With PET-OMat-S (machine-learned potential), we obtain for TaNbGaB (space group Cm) a volume of 15.3 Å³/atom. Calculations on Au2AgAl (space group C2/m) (on the lattice of Au2AgZn) with SevenNet-0 (machine-learned potential) (remark: doubtful: it relaxed to a cell whose proportions differ from the given one's by over 8%; without LO-TO splitting) yield a top optical phonon of 211 cm-1. Calculations on TiMo3CN (space group Imm2) with DFT (PBEsol) yield a phonon-limited resistivity at 300 K of 31.9 μΩ cm. With hybrid DFT (HSE06), we obtain for ZrAgGa2 (space group P4/mmm) (-1.5% biaxial strain in the (001) plane) a theoretical band gap of 0.00 eV. Calculations on Ti2TaB6 (space group P6/mmm) with DFT (PBEsol) yield a bulk modulus of 285 GPa. With PET-MAD-S 1.6 (machine-learned potential), we obtain for HgInAt4 (space group I-4) (remark: doubtful: it relaxed to a cell whose proportions differ from the given one's by over 8%) a volume of 45.1 Å³/atom. With PET-OMat-S (machine-learned potential), we obtain for La2CuAsS5 (space group Ima2) a volume of 21.3 Å³/atom. Calculations on NaLiS (space group F-43m) with PET-MAD-S 1.6+D3(BJ) (machine-learned potential) yield an energy of formation of -1.40 eV/atom. With DFT (PBEsol), we obtain for Co3CuAl2 (space group P4mm) (under biaxial strain of +1.5% in the (001) plane) a density of states within about 0.2 eV of the Fermi level of 0.705 states/eV per atom, a spin polarisation near the Fermi level of -32.42 %, a largest spin moment on one atom of 1.405 μB, an energy relative to the unstrained cell of 2.429 meV/atom and a mean in-plane stress, positive in tension of 2.241 GPa. With MS2, we obtain for ScMo2Al4 (space group I4/mmm) a volume of 16.5 Å³/atom. Calculations on ScInAlN3 (space group P3m1) with DFT (PBEsol) yield a volume of 10.7 Å³/atom. Calculations on Ti3Fe2Zn (space group P4/mmm) with DFT (PBEsol) yield an energy of formation of -0.37 eV/atom. Calculations on Sc2O (space group P63mc) with WC yield a density of states within about 0.2 eV of the Fermi level of 0.892 states/eV per atom. With hybrid DFT (HSE06), we obtain for baddeleyite-type TiO2 (space group P21/c) (+1.5% shear strain between [100] and [010]) a theoretical band gap of 3.84 eV. As measured, unstrained TiO2 (phase not stated) has a band gap of 3.0 eV (bulk). With r²SCAN-L, we obtain for WRu2Cu (space group Fm-3m) an energy of formation of 0.07 eV/atom. Calculations on Ru5Pt (space group P-62m) with PET-MAD-S 1.6 (machine-learned potential) yield an energy of formation of 0.00 eV/atom. Calculations on Si2GeSn (space group R3m) with PET-OMAD-S (machine-learned potential) yield a volume of 23.9 Å³/atom. Calculations on LiInSi2O6 (space group C222) with hybrid DFT (HSE06) yield an energy of formation of -2.51 eV/atom. With rev-vdW-DF2, we obtain for TlGa4AlSb6 (space group P3m1) a volume of 30.8 Å³/atom. Calculations on ordered SrAg2GaSn0.5Si0.5 (space group C2) with DFT (PBEsol) (remark: doubtful: it relaxed to a cell whose proportions differ from the given one's by over 8%) yield a volume of 21.7 Å³/atom. With PET-OMat-S (machine-learned potential), we obtain for Y3ZnHgIn (space group I4/mmm) a bulk modulus of 59 GPa. With hybrid DFT (HSE06), we obtain for CdPbSn2Te4 (space group P2/m) (constrained to the MgPbSn2Te4 lattice) a density of states within about 0.2 eV of the Fermi level of 0.050 states/eV per atom. Calculations on Y2IrSi (space group Amm2) (-2% [001] uniaxial strain) with AM05 yield a density of states within about 0.2 eV of the Fermi level of 0.715 states/eV per atom and a mean Fermi velocity of 3.163 10⁵ m/s. Calculations on Cs2H2FCl3 (space group Fmm2) (+2.4% [100] uniaxial strain) with DFT (r2SCAN) yield a mean electronic relative permittivity of 2.282 and a long-wavelength refractive index (mean over directions) of 1.511. Calculations on ScCo2Pb (space group Fm-3m) with rMS-RPBEl yield a density of states within about 0.2 eV of the Fermi level of 0.661 states/eV per atom, a mean Fermi velocity of 3.355 10⁵ m/s, a spin polarisation near the Fermi level of -19.49 % and a largest spin moment on one atom of 0.967 μB. Calculations on MoCu2Ag (space group P4/mmm) (constrained to the MoPt2Ag lattice) with DFT (PBEsol) yield a mean distance to the nearest neighbour of 2.748 Å and a mean distance from the Cu site to its 12 nearest neighbours of 2.789 Å. With MACE-MPA-0 (machine-learned potential), we obtain for Pt2CdCu (space group P4/mmm) a volume of 15.7 Å³/atom. Calculations on RuPb (space group Pm-3m) with r²SCAN+SOC (remark: doubtful) yield a density of states within about 0.2 eV of the Fermi level of 0.269 states/eV per atom. Calculations on TaGe (space group I41/amd) with MS2 yield a theoretical band gap of 0.00 eV. Calculations on VFeF6 (space group R-3) (under biaxial strain of -2% in the (0001) plane) with DFT (PBEsol) yield a net moment of 0.38 μB/atom. With PET-OMat-S (machine-learned potential), we obtain for Rh3Cu6InSn2 (space group C2/m) a volume of 14.6 Å³/atom. Calculations on ordered AuSeBr0.75Cl0.25 (space group P1) with MS2 (remark: doubtful: it includes the strain energy of another functional's geometry) yield an energy of formation of -0.11 eV/atom.